First-principles data

Calculations on CdKNaTe<sub>2</sub> (I-4m2) (fixed KNaHgTe<sub>2</sub> cell) with GW (G0W0 from r²SCAN) yield a theoretical lowest direct bandgap of 2.139 eV. With DFT-PBEsol, we obtain for Ga<sub>3</sub>Ru<sub>2</sub> (I4/mmm) (+1.5% uniaxial deformation along [100], cell otherwise fixed) a wavenumber of the lowest-lying optical phonon at the Brillouin zone centre (negative if imaginary) of 105.9 1/cm.